Simulation summary

DFT (r2SCAN) predicts that orthorhombic Sc<sub>2</sub>Rh<sub>5</sub>Ga (space group Pbam, orthorhombic) has a NN Rh–Ga separation of 2.56 Å and a NN Sc–Rh separation of 2.71 Å.

r2SCAN+U gives rhombohedral Cs<sub>2</sub>U<sub>3</sub>MoO<sub>12</sub> (space group R-3m, rhombohedral) a NN Mo–O separation of 2.01 Å, a NN U–O separation of 2.01 Å and a NN Cs–O separation of 3.38 Å.

DFT (r2SCAN) gives Zr5C3As2 (space group R-3m) a NN Zr–C separation of 2.32 Å and a NN Zr–As separation of 2.74 Å.

r2SCAN+rVV10 predicts that RbKBi2S4 (space group C2) has a NN Bi–S separation of 2.56 Å, a NN K–S separation of 3.20 Å and a NN Rb–S separation of 3.20 Å.

DFT (r2SCAN) gives tetragonal CaPt<sub>2</sub>Al<sub>2</sub> (space group I4/mmm, tetragonal) a NN Pt–Al separation of 2.51 Å and a NN Ca–Pt separation of 3.19 Å.

r2SCAN+U gives orthorhombic SnVF<sub>5</sub> (space group Immm, orthorhombic) a NN V–F separation of 1.90 Å and a NN Sn–F separation of 2.31 Å.

r2SCAN+rVV10 predicts that CaCO3·6H2O (space group C2/c) has a NN H–O separation of 0.98 Å, a NN C–O separation of 1.28 Å and a NN Ca–O separation of 2.38 Å.

DFT (r2SCAN) gives tetragonal FeNi<sub>14</sub>Sb (space group P4/mmm, tetragonal) a Ni–Ni nearest-neighbor distance of 2.43 Å, a NN Fe–Ni separation of 2.52 Å and a NN Ni–Sb separation of 2.52 Å.

DFT (r2SCAN) predicts that tetragonal SrTiPt (space group P4/nmm, tetragonal) has a NN Ti–Pt separation of 2.57 Å and a NN Sr–Ti separation of 3.43 Å.

DFT (r2SCAN) predicts that orthorhombic LaAg<sub>5</sub>Se<sub>4</sub> (space group Immm, orthorhombic) has a NN Ag–Se separation of 2.67 Å and a NN La–Se separation of 3.03 Å.

DFT (r2SCAN) gives hexagonal Zr<sub>3</sub>Rh<sub>2</sub>AuAl<sub>3</sub> (space group P-62m, hexagonal) a NN Au–Al separation of 2.62 Å, a NN Rh–Al separation of 2.69 Å and a NN Zr–Rh separation of 2.81 Å.

r2SCAN+rVV10 gives orthorhombic MnAuInTe<sub>3</sub> (space group Cmcm, orthorhombic) a NN Au–Te separation of 2.64 Å, a NN Mn–Te separation of 2.76 Å and a NN Au–In separation of 2.81 Å.

DFT (r2SCAN) gives HoN (space group Fm-3m) a NN Ho–N separation of 2.43 Å.

DFT (r2SCAN) predicts that PdPtAuIn (space group Pmmm) has a NN Pd–Au separation of 2.84 Å and a NN Pt–In separation of 2.84 Å.

DFT (r2SCAN) predicts that tetragonal La<sub>6</sub>CuGa (space group I4/mmm, tetragonal) has a NN La–Cu separation of 3.20 Å, a NN La–Ga separation of 3.20 Å and a La–La nearest-neighbor distance of 3.41 Å.

r2SCAN+rVV10 gives triclinic C<sub>24</sub>H<sub>34</sub>N<sub>4</sub>O<sub>6</sub> (space group P-1, triclinic) a NN H–N separation of 1.02 Å, a NN H–O separation of 1.04 Å, a NN C–H separation of 1.08 Å, a NN C–O separation of 1.22 Å and a NN C–N separation of 1.34 Å.